Within r2SCAN, Ag2AlBSe4 (I-4) is found to have a combined compliance S11 + S12 (0 K) of 15.6 1/TPa, a s$_{13}$(0 K) of -11.4 1/TPa and a s$_{33}$(0 K) of 29.5 1/TPa.
Within r2SCAN, D8m pentamolybdenum trisilicide is found to have a combined compliance S11 + S12 (0 K) of 1.93 1/TPa, a s$_{13}$(0 K) of -0.71 1/TPa and a s$_{33}$(0 K) of 2.96 1/TPa.
β-moly disilicide (#180) was studied in r2SCAN, where its combined compliance S11 + S12 (0 K) equals 2.32 1/TPa, its s$_{13}$(0 K) equals -0.67 1/TPa and its s$_{33}$(0 K) equals 2.67 1/TPa.
Within r2SCAN, orthorhombic tritantalum pentanitride is found to have a s$_{11}$(0 K) of 3.62 1/TPa, a s$_{22}$(0 K) of 3.23 1/TPa, a s$_{33}$(0 K) of 2.97 1/TPa, a s$_{12}$(0 K) of -1.49 1/TPa, a s$_{13}$(0 K) of -1.04 1/TPa and a s$_{23}$(0 K) of -0.42 1/TPa.
cobalt monoboride (#62) was studied in r2SCAN, where its s$_{11}$(0 K) equals 3.73 1/TPa, its s$_{22}$(0 K) equals 2.85 1/TPa, its s$_{33}$(0 K) equals 2.55 1/TPa, its s$_{12}$(0 K) equals -1.26 1/TPa, its s$_{13}$(0 K) equals -1.07 1/TPa and its s$_{23}$(0 K) equals -0.63 1/TPa.
Within r2SCAN, tetragonal tungsten silicide is found to have a combined compliance S11 + S12 (0 K) of 1.90 1/TPa, a s$_{13}$(0 K) of -0.32 1/TPa and a s$_{33}$(0 K) of 1.86 1/TPa.
β-germanium(IV) nitride (#176) was studied in r2SCAN, where its combined compliance S11 + S12 (0 K) equals 2.31 1/TPa, its s$_{13}$(0 K) equals -0.51 1/TPa and its s$_{33}$(0 K) equals 2.56 1/TPa.
zinc(II) oxide was studied in r2SCAN, where its combined compliance S11 + S12 (0 K) equals 4.52 1/TPa, its s$_{13}$(0 K) equals -2.27 1/TPa and its s$_{33}$(0 K) equals 6.90 1/TPa.
tetragonal AgCuAl₂Te₄ (No. 82) was studied in r2SCAN+rVV10, where its combined compliance S11 + S12 (0 K) equals 17.1 1/TPa, its s$_{13}$(0 K) equals -10.7 1/TPa and its s$_{33}$(0 K) equals 27.5 1/TPa.
211 MAX phase vanadium aluminium carbide was studied in r2SCAN, where its combined compliance S11 + S12 (0 K) equals 2.69 1/TPa, its s$_{13}$(0 K) equals -0.82 1/TPa and its s$_{33}$(0 K) equals 3.45 1/TPa.
IrRu$_3$O$_8$ (#71) was studied in r2SCAN, where its s$_{11}$(0 K) equals 2.28 1/TPa, its s$_{22}$(0 K) equals 2.30 1/TPa, its s$_{33}$(0 K) equals 2.25 1/TPa, its s$_{12}$(0 K) equals -0.77 1/TPa, its s$_{13}$(0 K) equals -0.77 1/TPa and its s$_{23}$(0 K) equals 0.06 1/TPa.
Within r2SCAN, dolomite-type SrSnB$_2$O$_6$ is found to have a combined compliance S11 + S12 (0 K) of 4.21 1/TPa, a s$_{13}$(0 K) of -2.67 1/TPa and a s$_{33}$(0 K) of 11.6 1/TPa.
Co$_2$Sc$_3$Si$_3$ (#63) was studied in r2SCAN, where its s$_{11}$(0 K) equals 5.02 1/TPa, its s$_{22}$(0 K) equals 5.79 1/TPa, its s$_{33}$(0 K) equals 4.68 1/TPa, its s$_{12}$(0 K) equals -1.86 1/TPa, its s$_{13}$(0 K) equals -0.52 1/TPa and its s$_{23}$(0 K) equals -1.28 1/TPa.
Within r2SCAN, SrRu2P2 (I4/mmm) is found to have a combined compliance S11 + S12 (0 K) of 3.67 1/TPa, a s$_{13}$(0 K) of -2.14 1/TPa and a s$_{33}$(0 K) of 13.4 1/TPa.
Within r2SCAN, AlB2-type niobium diboride is found to have a combined compliance S11 + S12 (0 K) of 1.83 1/TPa, a s$_{13}$(0 K) of -0.79 1/TPa and a s$_{33}$(0 K) of 3.02 1/TPa.
Within r2SCAN, δ-Al$_3$Ni$_2$ (#164) is found to have a combined compliance S11 + S12 (0 K) of 3.20 1/TPa, a s$_{13}$(0 K) of -0.75 1/TPa and a s$_{33}$(0 K) of 3.65 1/TPa.